Q: What does PBEsol give for rhombohedral AgRhSe$_2$ (No. 166)?
A: The lowest optical phonon at the zone centre (negative if imaginary) is 53.68 cm⁻¹.

Q: What does PBEsol+DMFT give for orthorhombic Cu$_3$FeSe$_2$S$_2$ (No. 35)?
A: The calculated band gap is 0.0 eV.

Task: estimate the HSE06 result for monoclinic Ga$_4$NP$_2$As (No. 8) (ε_[001] = -1.5%, uniaxial).
Answer: calculated smallest direct gap 0.562 eV

Task: estimate the r2SCAN+SOC result for orthorhombic IrCo$_3$Ni (No. 44) (biaxial ε$_∥$ = -1%, (010) plane).
Answer: net moment 0.0 μB per atom